Calculated properties

formula  symmetry  theory  result
MgPd6Sb  P4/mmm  r2SCAN  Pd 4d orbital occupancy per atom 9.4; Pd 4d-band center vs. E_F (occupied states) -2.63 eV; Sb 5s orbital occupancy per atom 1.6; Sb 5s-band center vs. E_F (occupied states) -9.70 eV; Sb 5p orbital occupancy per atom 3.0; Sb 5p-band center vs. E_F (occupied states) -4.91 eV
Cu2Au  Cmcm  r2SCAN  atomic volume 13.6 Å^3/atom